DFT results

crystal  symmetry  theory  ε(0)
Ni7O8  #225  PBE+U  11
GeLi2MgO4  #7  DFT-r2SCAN  6